Calculated properties

When an O atom (bonded to 1 In and 3 Zn; to 1 In, 1 Ga and 2 Zn without the defect; 2.35 Å from the defect) at an O vacancy (charge +2; the missing O was bonded to 1 In, 1 Ga and 2 Zn; nearest metals Zn at 1.8 Å, In at 2.3 Å, Zn at 2.5 Å, Zn at 3.0 Å and Ga at 3.1 Å) in a-In–Ga–Zn–O with cation ratio In:Ga:Zn = 1:1:2 is calculated with LAK on r2SCAN geometries (remark: such values missed their lab check; a learned potential made the glass; includes a lasting rearrangement of the glass), the ¹⁷O quadrupolar coupling constant C_Q is -2.82 MHz. We ran DFT-r2SCAN on an O atom (bonded to 2 In and 2 Ga; 3.12 Å from the defect) at an O vacancy holding one H (charge -1; as H on metal; the missing O was bonded to 2 In, 1 Ga and 1 Zn; nearest metals In at 2.1 Å, Ga at 2.1 Å, Zn at 2.2 Å, In at 2.3 Å and Zn at 3.3 Å) in InGaZnO4 in the amorphous phase (remark: such values missed their lab check; a learned potential made the glass; it may ionize in a larger cell; metals trap two of the electrons, and in HSE06 such forms are almost never as stable as charge +1) and found that its ¹⁷O quadrupolar coupling constant C_Q is -2.93 MHz and its asymmetry ηQ of the quadrupole coupling tensor is 0.53.